First-principles data

We ran LAK on the (110) orthorhombic MgHN surface (Ama2) (8.8 Å film) (remark: doubtful: it includes the strain energy of another functional's geometry) and found that its surface energy is 1.08 J/m^2.
We ran r2SCAN meta-GGA on tetragonal CaSc2Pd2 (P4/mbm) and found that its a-axis length is 7.884 Å, its unit-cell parameter c is 3.408 Å, its theoretical density is 5.375 g/cm3, its ⟨d_NN⟩ is 2.866 Å and its minimum nearest-neighbour distance is 2.821 Å.